Simulation summary

With HSE06 hybrid DFT, we obtain for vacant O site near the boundary between non-crystalline Al2O3 and non-crystalline InGaZnO4 (0.7 Å from interface 2 on the amorphous InGaZnO4 side) (remark: one site in one model; one charge is only metastable; the glass itself may hold the carrier; a lower structure may be missing; this method missed its lab check) a thermodynamic charge-state transition energy (+2/0) measured from the valence band top of amorphous InGaZnO4 of 3.01 eV.
Calculations on vacant O site near the boundary between non-crystalline SiO2 and non-crystalline InGaZnO4 (3.3 Å from interface 1 on the amorphous InGaZnO4 side) with HISS (remark: one site in one model; the glass itself may hold the carrier; includes a wider rearrangement of the stack; a lower structure may be missing; the same calculation in HSE06 missed its lab check) yield a thermodynamic charge-state transition energy (+2/0) measured from the valence band top of amorphous InGaZnO4 of 3.47 eV.